| Compound | Symmetry | System | Theory | Remark | Result |
|---|---|---|---|---|---|
| MgCp2 adsorbed on bare Co(0001) | - | coverage 1.19 per nm², intact | vdW-DF2 | the same calculation in r2SCAN+rVV10 missed its lab check; partly dissociated, with a bond stretched by over 18%; at best metastable, as a reacted form is lower in r2SCAN+rVV10 | E<sub>ads</sub> (negative for stable adsorption) -0.53 eV |
| sublimation Ga2(C8H18As)2(Et)4(s) → Ga2(C8H18As)2(Et)4(g) (C8H18As has SMILES CC(C)(C)[As-]C(C)(C)C) | - | hypothetical P2/c molecular crystal with 2 formula units in the primitive cell, packing taken from the In analog | PBE0-D4//rev-vdW-DF2 | the same calculation in rev-vdW-DF2 missed its lab check on differences between like compounds | static sublimation energy without vibrational contributions 124.8 kJ mol⁻¹; subl. enthalpy (298 K) 121.9 kJ mol⁻¹; D4 contribution to ΔE<sub>sub</sub> (static) 153.5 kJ mol⁻¹ |
| FeSi-type ZrSb | - | DFT-r2SCAN optimised crystal structure | LAK | - | resistivity–mean free path product, constant-λ approximation 19.0 ×10⁻¹⁶ Ω m² |
| on Ru(10-11), the step Ru(cyclo-CCHCHCHCH)(a) → Ru(a) + cyclo-CCHCHCHCH(a) | - | - | rev-vdW-DF2 | this method puts whole depositions too far uphill | reaction energy with each species adsorbed separately -0.04 eV |
| the aqueous cleavage of the Ga-P bond of Ga(OH)2(H2O)-PH2 (a cluster model of GaP) by water | - | 2 further explicit waters, in pure water, hydrolysis | ωB97M-V/SMD//B3LYP-D4 | this method missed its lab check; in ωB97M-V/SMD it lies below a neighboring minimum, so is no barrier from that side; includes the metal's uptake of water; the metal may hold too few waters | Gibbs energy at 25 °C of the second transition state, where the gallium–phosphorus bond breaks, referenced to infinitely separated reactants 10.1 kJ mol⁻¹ |
| Pca2₁ HfO<sub>2</sub> with 3.12% Sr on cation sites, compensated by vacancies on 1.56% of O sites | - | (111) epitaxial film, biaxial strain of +1%, alloy modelled by one Hf<sub>31</sub>SrO<sub>63</sub> SQS, spatially uniform switching where the spacer layers turn polar and the polar layers turn into spacers | LDA | not checked against measurements; another path to the same state is lower | activation barrier for ferroelectric switching 87.4 meV per formula unit |
| diamond cubic Si | Fd-3m | C on Si's site, with the pure elements as reservoirs | rev-vdW-DF2 with HSE06 band edges | not checked against measurements | formation energy for E<sub>F</sub> in the middle of the band gap 1.34 eV; stable charge state q at midgap E<sub>F</sub> 0.00 e |
| gaseous InCl2⁻ | - | singlet, anion of: indium dichloride | ωB97X-D3(BJ) | - | charge on the In atom from Hirshfeld population analysis (HPA) 0.02 e; Hirshfeld partial charge on each chlorine atom -0.51 e |
| H interstitial near the Al<sub>2</sub>O<sub>3</sub>/Al<sub>0.25</sub>Ga<sub>0.75</sub>N(0001) interface | - | 5.0 Å into the amorphous Al2O3 from interface 1, the Ga face, (0001), of Al0.25Ga0.75N against Al2O3, bonded to 1 O at charge +1, bonded to 2 Al at charge -1, Fermi level at the VBM of Al0.25Ga0.75N, against H2 molecules | HSE06 | one site in one model; its depth differs with its charge; not checked against measurements | ΔH<sub>f</sub> (q = -1) 3.71 eV |
| ionizing collision of an electron with a free CdCl<sub>2</sub> molecule producing CdCl + Cl⁺ + 2e | - | - | r²SCAN-D4//ωB97X-D3(BJ) | not checked against measurements | thermochemical threshold at 0 K 16.88 eV |
| amorphous indium gallium zinc oxide with an atomic ratio of In:Ga:Zn = 2:1:1 | - | O atom (bonded to 2 In and 1 Zn; to 2 In and 2 Zn without the defect; 3.50 Å from the defect) at an O vacancy (charge 0; the missing O was bonded to 2 In and 2 Zn; nearest metals Zn at 1.6 Å, In at 1.9 Å, In at 2.2 Å, Zn at 2.4 Å and In at 3.5 Å) | LAK on r²SCAN geometries | such values missed their lab check; a learned potential made the glass | nuclear quadrupole coupling constant C_Q of ¹⁷O -5.05 MHz |
| [Pb(NO<sub>3</sub>)(H<sub>2</sub>O)<sub>4</sub>]+ in water | - | roughly square pyramidal, singlet, ligand bound by 1 O; ligand, in any protonation state: nitrate | B3LYP-D4/C-PCM with no outer waters | - | highest vibrational wavenumber in the harmonic approximation 3822 1/cm |
| bare alpha-Al<sub>2</sub>O<sub>3</sub> (0001) | - | N atom (in C2H6N; bonded to 2 C, and to Al of the surface) of the adsorbed product of the step SiMe3(NMe2) → SiMe3* + NMe2*, coverage 0.73 × 10¹⁴ cm⁻² | r²SCAN+rVV10 | the product may have lower forms | min. N-C bond distance 1.44 Å; largest bonded N–C distance 1.45 Å; r(N_ads–Al_surf) 1.82 Å; height above the topmost non-hydrogen atom of the adsorbate-free surface 2.3 Å |
| amorphous SiO2 with 4.1 OH per nm² | - | reaction [C2H3O2]* + Ru(EtCp)(NC4H4) → EtCp* + [C2H3O2]Ru(NC4H4) (Ru(EtCp)(NC4H4) = (ethylcyclopentadienyl)(pyrrolyl)ruthenium) at a full inhibitor layer of acetic acid (bound by AcOH + OH* → C2H3O2* + H2O; 3.4 per nm²), less one molecule per cell,, 1.45 nm² cell, gas at 10 Pa | transition-state theory on ωB97M-V//r²SCAN+rVV10 | not checked against measurements; from a constrained structure, not a true saddle; one patch of a glass that a learned potential made; the slab has a lower form; with estimated vibrations | log10[k(250 °C)/s⁻¹] for the adsorbed precursor state reacting -23.2 |
| the reaction Mo(CH2CHCH2)Cp(CO)2* + O* → Mo(CH2CHCH2)(CO)2* + cyclo[CH(O)CHCHCHCH]* on Mo(110) | - | - | RPBE//rev-vdW-DF2 | this method puts whole depositions too far uphill | reaction energy with each species adsorbed separately 1.23 eV |
| aqueous oxidation of the Si-Si bond of SiH3-SiH3 (a cluster model of silicon) by H2O2 with HCl | - | 3 additional explicit water molecules, 1 M preassociated etchant, single-step oxidation | B3LYP-D4/C-PCM | this method missed its lab check | free energy rise between the two structures that determine the ωB97M-V barrier (25 °C) 122.7 kJ mol⁻¹ |
| bare Ag(111) | - | ordered monolayer of the thiol C6H6S (R-SH → RS* + ½ H2, R = phenyl), 3.47 molecules per nm², 1 per cell | r²SCAN+rVV10 on rev-vdW-DF2 geometries | this kind of calculation missed its lab check; without the metal adatoms that real thiolates bind; such changes were mostly too negative | work function difference (coated minus uncoated) -0.29 eV |
| wurtzite InN | P63mc | vanadium (V, which isn't a vacancy) on In's site | DD-RSH-CAM | - | distance between V and its nearest neighbor N in the +2 charge state 1.82 Å; Δr(V) from the lattice site, q = +2 0.01 Å |
| bare Ir(111) slab | - | C atom (bonded to H, C and N, and to Ir of the surface; one of 2 alike) of intact adsorbed pyrrole, coverage 0.98 × 10¹⁴ cm⁻² | r²SCAN+rVV10 | - | length of the C–H bond 1.08 Å; interatomic distance between bonded C atoms 1.43 Å; length of the C–N bond 1.47 Å; r(C_ads–Ir_surf) 2.11 Å; height above the topmost non-hydrogen atom of the adsorbate-free surface 2.1 Å |
| isolated slab with 8 metal-atom layers built from bulk P21/c ZrO<sub>2</sub> in the (110) orientation | - | each face losing 3 O per 39 Å² and gaining 2 F for every O lost | r²SCAN on r²SCAN+rVV10 geometries | not checked against measurements | E<sub>surf</sub> (mean of both faces, relative to the crystal and free HF and H2O at 0 K) -0.90 J m-2; E − E<sub>ref</sub> (ref.: bulk monoclinic P21/c with isolated HF and H<sub>2</sub>O at 0 K) -271.8 meV per cation; energy of the exchange reaction between the bare film and HF, evolving H<sub>2</sub>O, per O replaced by 2 F (negative if exothermic) -1.921 eV; magnitude of the vacuum-level step across the film 0.00 eV |
| bare Pt(111) | - | reaction SiMe3(NMe2) → C5H14NSi* + H* (by C-H scission; SiMe3(NMe2) = (dimethylamino)trimethylsilane), 1.07 nm² cell, gas at 10 Pa | transition-state theory on rev-vdW-DF2//r²SCAN+rVV10 | this method missed its lab check on sticking probabilities; assumes that the H is carried off; its electronic state is in doubt | log10 of the net rate per site in s⁻¹ at 150 °C, for this reaction in the absence of competing ones 4.2; log10 of the net rate per site in s⁻¹ at 250 °C, for this reaction in the absence of competing ones 3.4; log10 of the net rate per site in s⁻¹ at 350 °C, for this reaction in the absence of competing ones 2.4; log10 of the net rate per site in s⁻¹ at 450 °C, for this reaction in the absence of competing ones 1.7 |
| a-Si<sub>3</sub>N<sub>4</sub> with 4.3 NH<sub>2</sub>/nm² and 4.3 NH/nm² | - | reaction RuO4 → RuO4* (in which the surface's Si-N bond parts) at a full inhibitor layer of octylphosphonic acid (bound by OctPO3H2 + NH2* → PC8H18O3* + NH3; 4.3 per nm²), 1.16 nm² surface unit cell, gas-phase pressure of 10 Pa | transition-state theory on HSE06-D3(BJ)//r²SCAN+rVV10 | not checked against measurements; from a constrained structure, not a true saddle; its edge-sharing tetrahedra may be unusually reactive; one patch of a glass that a learned potential made; the slab has a lower form; with estimated vibrations | log10[k(250 °C)/s⁻¹] for the adsorbed precursor state reacting -37.2 |
| platinum silicide | Pnma | exchange of a host Si atom with a neighboring Si vacancy, jump vector (0, -1, 0) in fractional coordinates, jump length 3.61 Å | r²SCAN + a wind-force scattering model | this method missed its lab check; the crystal distorts easily, so it may depend on the cell; its sign is often wrong in transition metals | electron-wind parameter K = ρZ_wind for I ∥ jump vector, counted negative when the wind drives the atom along the electron flow -146 μΩ cm |
| amorphous In-Ga oxide (In:Ga = 1:1) | - | O atom (bonded to 1 In and 2 Ga; to 2 In and 2 Ga without the defect; 3.41 Å from the defect) at interstitial H (charge -1; as a hydroxyl; nearest metals In at 2.6 Å, In at 2.7 Å, Ga at 2.8 Å, In at 2.8 Å and In at 3.0 Å) | r2SCAN | not checked against measurements; a learned potential made the glass; the structure isn't a minimum in HSE06; metals trap two of the electrons, and in HSE06 such forms are almost never as stable as charge +1; includes a lasting rearrangement of the glass; without the cell's charged background, about 0.2 eV higher per unit of positive charge; with the core hole its sign may differ | O 1s binding energy shift in the initial-state approximation, relative to the O mean in the pristine film -0.47 eV; defect-induced initial-state shift in the O 1s binding energy of the same atom -0.32 eV |
| tetragonal Hf<sub>0.5</sub>Zr<sub>0.5</sub>O<sub>2</sub> (P42/nmc) with cation sites 12.5% occupied by P and 3.12% vacant as charge compensation | - | stress-free, Zr<sub>14</sub>Hf<sub>13</sub>P<sub>4</sub>O<sub>64</sub> SQS supercell, one configuration | LDA | not checked against measurements; the tetragonal cell is distorted, and is tetragonal only on average | tr(ε<sub>∞</sub>)/3 4.96 |
| Si atom adsorbed on the Si termination of MnP-type RhSi(001) | - | unreconstructed surface, lowest-energy termination | PBEsol | not checked against measurements; its lowest form is Si vacancy plus 2 × Si adatom; a lower form of the defect may exist; this ideal face wouldn't be stable in equilibrium | effective energy of formation at 300 °C with respect to the bulk stoichiometric crystal -0.20 eV |
| anatase TiO2 with 1 Zr for Ti in 8 formula units | - | (101) film at 0% biaxial strain, space group P-42m, the ideal anatase cell's axes, single domain at 0 K and fixed strain | LDA | the same calculation in r2SCAN+rVV10 missed its lab check | mean static dielectric constant ε<sub>0</sub> 50.4; static out-of-plane permittivity 58.1; static relative permittivity along the a axis 63.2; static relative permittivity along the b axis 63.0; static dielectric constant along c 25.1 |
| aqueous conversion of [Ni(C6H15NO3)(H2O)2]²⁺ (octahedral, triplet, ligand bound by 3 alcohol OH and 1 amine N, protonated at coordinated alcohol O ×3) to [Ni(C6H15NO3)(H2O)3]²⁺ (octahedral, triplet, ligand bound by 2 alcohol OH and 1 amine N, protonated at alcohol O and coordinated alcohol O ×2) | - | balanced by liquid water; ligand, in any protonation state: triethanolamine | ωB97M-V/SMD//B3LYP-D4 with no outer waters | not checked against measurements | ΔG° at 25 °C 9.7 kJ mol⁻¹ |
| 4H-silicon carbide | - | F<sub>C</sub> defect, 4H polytype, charge +2, spin 1/2, on the quasi-cubic site of C, about Cs symmetry, nucleus: Si with 4 C at 1.87 to 1.89 Å, 3.08 Å from the atom with the most spin | HSE06 | this charge is never the stable one | Voronoi spin population of the atom 0.010 electrons; s contribution to the site's PAW-sphere spin magnetisation 0.003 electrons; p-orbital spin population in the atom's PAW sphere 0.001 electrons; d-orbital spin population in the atom's PAW sphere 0.001 electrons |
| Al(CH₃)Cl₂* dissociation to AlCl₂* + CH₃* on Al₃Ta(110)-Al | - | - | rev-vdW-DF2 | this method missed its lab check; the saddle has no imaginary mode on a rigid slab | E<sub>a</sub> from the adsorbed reactant 0.84 eV; transition-state energy relative to the gas-phase reactant -1.17 eV |
| adsorbate-free W(110) surface | - | ordered monolayer of the phosphonic acid C6H7O3P (R-PO(OH)2 → RPO3H* + ½ H2, R = phenyl), 4.72 molecules/nm², 2 per cell | rev-vdW-DF2 | this kind of calculation missed its lab check; such tilts were far too large | average cant angle of the tails, measured from the surface normal 4.5 deg |
| low-density a-InGaZnO<sub>4</sub> (ρ = 4.75 g/cm³) | - | O atom (bonded to 2 In and 1 Ga; 3.03 Å from the defect) at interstitial H (charge -1; as H on metal; nearest metals In at 1.9 Å, In at 1.9 Å, Ga at 3.2 Å, Ga at 3.2 Å and Zn at 3.3 Å) | r2SCAN | such values missed their lab check; a learned potential made the glass; usually not the lowest form at this charge; includes a lasting rearrangement of the glass | nuclear quadrupole coupling constant C_Q of ¹⁷O 4.37 MHz; η (EFG) 0.68 |